At the PBEsol level, Fe2Pt3Mn3 (P4mm, tetragonal) (remark: doubtful) shows a net magnetization of 0.48 μ_B/atom.